With PBE, we obtain for Zn2Mg6CN [P4/mmm, no. 123] (+0.8% biaxial strain in the (100) plane) a theoretical band gap Eg of 0.00 eV.
With SevenNet-l3i5 (machine-learned potential), we obtain for ThTc2Si2 [I4/mmm] (remark: without LO-TO splitting) a highest Γ-point phonon frequency of 339 cm^-1.
With r2SCAN, we obtain for a free-standing 2D crystal of SnSe (+4.5% biaxial strain in its plane) (remark: doubtful: it relaxed to a cell whose proportions differ from the given one's by over 8%) an E_strained − E_unstrained of 22.39 meV per atom and an average in-plane stress σ2D (+ tensile, − compressive) of 1.517 N/m.
With PBEsol, we obtain for NiFe2MnB2 [Fmm2, no. 42] a total magnetic moment per atom of 0.91 μB/atom.